The (10-10) surface of Sc2ZnAl3 (P63/mmc) (4.6 Å film) was studied in HISS, where its electron work function equals 3.75 eV.
the (11-20) Al2 Cu1 Ti1 surface (No. 166) (4.2 Å slab) was studied in GGA-PBEsol, where its electron work function equals 4.06 eV.
A neutral zinc vacancy defect in a sheet of Pb1 Te2 Zn1 (36 atoms per supercell) was studied in PBEsol+D3 (remark: doubtful), where its electron work function equals 5.60 eV.
the (100) Al2 Ga2 Mg1 surface (No. 139) (10.3 Å slab) was studied in HSE06 hybrid DFT, where its electron work function equals 4.32 eV.
Within r²SCAN+SOC, the (010) ordered In<sub>0.6</sub>Al<sub>0.4</sub>P surface (No. 12) (5.6 Å slab) is found to have an electron work function of 4.64 eV.
Within GGA-PBEsol, the (100) surface of B11 TiAu (P4/nmm) (9.9 Å film) is found to have an electron work function of 3.87 eV.
The (110) surface of Mn2FeGe (F-43m) (8.0 Å film) was studied in HISS (remark: doubtful), where its electron work function equals 4.41 eV.
the (001) Hf1 In6 Ti5 surface (No. 71) (12.6 Å slab) was studied in HSE06 hybrid DFT, where its electron work function equals 4.18 eV.
Within HSE06 hybrid DFT, the (11-20) C1 Cu1 Nb2 S2 surface (No. 156) (10.0 Å slab) is found to have an electron work function of 4.43 eV.
Within GGA-PBEsol, the (010) Ge1 Ni1 Ta1 surface (No. 62) (7.5 Å slab) is found to have an electron work function of 4.70 eV.
The (10-10) surface of SrPt2CuSi2 (P-3m1) (7.2 Å film) was studied in r2SCAN meta-GGA, where its electron work function equals 4.29 eV.
the (101) Co2 Pd1 Ti2 surface (No. 127) (9.3 Å slab) was studied in MS-B86bl, where its electron work function equals 3.72 eV.
The (101) surface of La5Ga4Al (P4/mmm) (7.3 Å film) was studied in GGA-PBEsol, where its electron work function equals 3.35 eV.
the (001) Co4 Ga1 Se8 surface (No. 216) (15.0 Å slab) was studied in BLYP, where its electron work function equals 4.88 eV.
Within r²SCAN+D3(BJ)-ATM, the (110) Mo4 V5 surface (No. 139) (6.4 Å slab) is found to have an electron work function of 4.80 eV.
the (001) Pd1 V1 surface (No. 129) (5.9 Å slab) was studied in r²SCAN+D3(BJ)+SOC, where its electron work function equals 4.83 eV.
A neutral sulfur vacancy defect (site 2 of 3) in a sheet of Mn1 Nb2 S6 (27 atoms per supercell) was studied in HSE06 hybrid DFT (remark: not the ground state; doubtful: this k-mesh is coarse for a metal), where its electron work function equals 5.73 eV.
Within HSE06 hybrid DFT, the (11-20) surface of BaSrF2 (R-3m) (11.0 Å film) is found to have an electron work function of 2.15 eV.
the (100) Mo2 Nb6 Ta1 surface (No. 12) (4.9 Å slab) was studied in r²SCAN+SOC, where its electron work function equals 3.52 eV.
Within HSEsol, the (100) C1 N5 Nb2 Ti4 surface (No. 12) (13.6 Å slab) is found to have an electron work function of 3.20 eV.
Within r2SCAN meta-GGA, a film with its surfaces parallel to the (101) planes of Cu1 Ta1 (thickness ≈ 10 Å, indexed as {221} in the underlying cubic cell, Ni substituted for the outermost Cu) is found to have an electron work function of 4.56 eV.
Within HSE06 hybrid DFT, the (11-20) surface of ScInAl (P-6m2) (7.0 Å film) is found to have an electron work function of 4.24 eV.
A freestanding sheet of ordered Hf<sub>0.75</sub>Ti<sub>0.25</sub>Bi (No. 59) (thickness 1 layer) was studied in HSE06+D3(BJ), where its electron work function equals 4.46 eV.
Within r2SCAN meta-GGA, the (100) Ag2 Sn1 Y2 surface (No. 127) (7.6 Å slab) is found to have an electron work function of 3.25 eV.